Na2Li2RuO4 (space group C2/m), Pb on the Li site, 1 out of 6 | HISS (remark: not the ground state; doubtful) | calculated largest energy gap near the Fermi level 1.195 eV
Zr4NbNi5Sn5 (space group R3m), Ge on the Sn site (site 5 of 5), 1 out of 15 | r2SCAN+SOC | electronic DOS in a window of about ±0.4 eV centered on the Fermi energy 0.301 states/eV per atom
IrPt3Sb8 (space group R-3), (0001) surface, 3.7 Å film | r2SCAN+rVV10+SOC | work function Φ 4.61 eV
Cu2HgSnSTe3 (space group Cm) | DFT (LDA) | calculated energy band gap 0.00 eV
InAu2SnBi (space group C2/m) | MACE-MPA-0 (machine-learned potential) | formation enthalpy -0.14 eV per atom
ScIn2Ga3N6 (space group P3m1), Pb on the Ga site (site 2 of 3), dopant: Pb, 16.7% | DSH | calculated HOMO-LUMO energy gap ΔE_HL 0.000 eV
HfMnO4 (space group P2/c) | DFT-HSE06 (remark: not the ground state) | maximum site-projected spin moment 2.685 μB
NaLaTi2O6 (space group R3), neutral Ti vacancy (site 2 of 2), 40-atom cell | DFT-HSE06 | calculated largest energy gap near the Fermi level 1.770 eV | calculated HOMO-LUMO energy gap ΔE_HL 0.000 eV | total spin magnetic moment of the cell 4 μB | maximum site-projected spin moment 0.762 μB
CoPd (space group P-6m2), (11-20) surface, thickness t = 5.3 Å | DFT-PBEsol | magnetic moment 1.09 μB per atom
KGeVCl6 (space group P312), (11-20) surface, 13.0 Å film | DFT-HSE06 | magnetic moment 0.22 μB per atom
Ti6CN2O3 (space group C2/m), (100) surface, 6.4 Å film | r2SCAN+D3(BJ)-ATM | electronic DOS in a window of about ±0.2 eV centered on the Fermi energy 0.500 states/eV per atom
CsLiPbSe2 (space group C2/m), (110) surface, thickness t = 8.6 Å | DFT-r2SCAN | calculated smallest direct gap 2.413 eV
Nb2CN (space group P-6m2), As on the N site (site 2 of 2), 1 out of 12 | DFT-PBEsol | energy of substitution 4.49 eV
CoPtNi2Si5 (space group P3m1) | TASK | electronic DOS in a window of about ±0.2 eV centered on the Fermi energy 0.344 states/eV per atom
Na5InS4 (space group P21/m), neutral S self-interstitial, 40 atoms per supercell | DFT-r2SCAN | maximum displacement of a host atom from its unrelaxed position 1.117 Å
AgBS2 (space group R3c), Sb on the S site (4-fold site), 1 out of 12 | DFT-r2SCAN | a-axis length 15.84 Å | length of lattice vector c 7.171 Å | average distance from the dopant site to its nearest neighbor 2.228 Å | ΔV/V (per-atom volumes) 1.972 %
BaSrCu2Si2 (space group P-3m1) | DFT-PBEsol | stiffness matrix element C33 89.79 GPa | stiffness matrix element C44 29.35 GPa | Poisson's ratio (Voigt–Reuss–Hill average) 0.305 | longitudinal acoustic velocity (polycrystalline average) 4.396 km/s | isotropic aggregate V_S 2.329 km/s | Debye temperature Θ_D from the average sound velocity 272.4 K
BaSrIn (space group F-43m), (110) surface, thickness t = 5.8 Å | mTASK | work function Φ 1.97 eV
Al2B5N7 (space group C2) | DFT-PBEsol | formation enthalpy -1.14 eV per atom
Mg2Pt9Ag (space group P4/mmm), Zn on the Mg site, 1 out of 4 | DFT-HSE06 | energy of substitution 0.99 eV
TaNiGa (space group P31m) | DFT-PBEsol | electronic DOS in a window of about ±0.4 eV centered on the Fermi energy 0.572 states/eV per atom
TiRhCu4 (space group F-43m), neutral Ti on the Rh site, 24 atoms per supercell | DFT-r2SCAN | electronic DOS in a window of about ±0.4 eV centered on the Fermi energy 0.748 states/eV per atom
L12 Ni3Sn (space group Pm-3m), Ca on the Ni site, dopant: Ca, 4.17% | DFT-r2SCAN | electronic DOS in a window of about ±0.4 eV centered on the Fermi energy 0.630 states/eV per atom
CdInGaO4 (space group Cm), H on the O site (next to 2 Cd, 1 Ga and 1 In), 1 out of 16 | DFT-PBEsol | energy of substitution 3.09 eV
Mn4AuC2As (space group P-6m2), neutral C monovacancy, 32-atom supercell, referenced to the pure elements | SevenNet-0 (machine-learned potential) | ΔE_f 0.50 eV
SrS3 (space group P-421m) | DFT (LDA) (remark: doubtful: it includes the strain energy of another functional's geometry) | formation enthalpy -1.21 eV per atom
BaAu3Ga2 (space group P6/mmm), Pt on the Au site, 1 out of 18 | DFT-r2SCAN | energy of substitution -0.63 eV
B2 IrAl, Au on the Ir site, 1 out of 16 | DFT (LDA) (remark: doubtful: it includes the strain energy of another functional's geometry) | energy of substitution 2.08 eV
GeS2 (space group I-42d), I on the S site, 1 out of 20 | DFT (LDA) | total spin magnetic moment of the cell 1 μB | maximum site-projected spin moment 0.301 μB
ZrPt2S2Se4 (space group Cm), 2D sheet, 2-layer | TASK (remark: doubtful) | CBM depth below vacuum 4.70 eV
InN (space group F-43m), Er substituting for In, 1 in 16 | MS-PBEl (remark: doubtful: it includes the strain energy of another functional's geometry) | energy of substitution -2.51 eV
RaGa2Br6 (space group R3), 2D sheet, 1 monolayer | r2SCAN+D3(BJ) | conduction-band effective mass 1.13 mₑ